We ran MS-PBEl on Hf2GeN4 [I-42d, no. 122] (remark: doubtful: the cell and its end members may not have kept one structure) and found that its energy relative to the composition-weighted average of Hf3N4 and Ge3N4 in their I-43d forms is 30.23 meV atom⁻¹.